DFT results

## AlIn3P2As2 (space group Amm2, No. 38), Amm2 configuration, 42% heteroatomic pairs
r2SCAN results
ΔE vs. Pmm2 order: 6.989 meV/atom